First-principles data

formula	case	method	distance between Bi and its nearest neighbor As in the 0 charge state [Å]	distance of the Bi atom from the lattice site, charge 0 [Å]
zincblende gallium monoarsenide	Bi_Ga	r2SCAN meta-GGA	2.74	0.45